Calculated properties

* HfF2I2 in Cmmm: LDA mean electron mass 1.11 electron masses
* Zr2TiN3 in C2/m: PBE energy of formation -1.7 eV per atom
* PbHgSe2 in R3m: PBE+D3 lowest optical phonon at the zone centre (negative if imaginary) 15.46 cm⁻¹
* SnZnTe2 in I4/mcm: PBEsol density of states within about 0.4 eV of the Fermi level 0.466 states/eV per atom
* In4Sn3Pb in I-42m: PBEsol energy of formation 0.0 eV per atom
* W2RhCo5 in Amm2, +2% biaxial strain in the (100) plane: PBEsol volume 12 Å³ per atom
* CrSeTe in P3m1: r²SCAN density of states within about 0.2 eV of the Fermi level 0.423 states/eV per atom, mean Fermi velocity 5.557 10⁵ m/s, spin polarisation near the Fermi level 39.74 %, largest spin moment on one atom 2.737 μB
* LiYZr2O6 in Amm2: PBE hole mass (harmonic mean over directions) 1.786 m_e
* ordered GaP0.75As0.25 in P-4m2, -0.8% (001) biaxial strain: LDA energy relative to the unstrained cell 1.180 meV/atom, mean in-plane stress, positive in tension -1.127 GPa
* ilmenite (TiFeO3), +1.2% (0001) biaxial strain: MACE-MPA-0 (machine-learned potential) energy relative to the unstrained cell 2.870 meV/atom, mean in-plane stress, positive in tension 3.418 GPa
* lanthanum silver oxysulfide in P3m1, -1.6% (0001) biaxial strain: PBE energy relative to the unstrained cell 8.846 meV/atom, mean in-plane stress, positive in tension -3.996 GPa
* PbCd2S3 in Cc, chemically ordered, Cc: RPBE (remark: doubtful) mean electron mass 0.98 electron masses